Calculated properties

Within r2SCAN meta-GGA, Rh<sub>2</sub>CuSn in No. 123 is found to have an interband ε<sub>2</sub> averaged over 800–2500 nm of 29.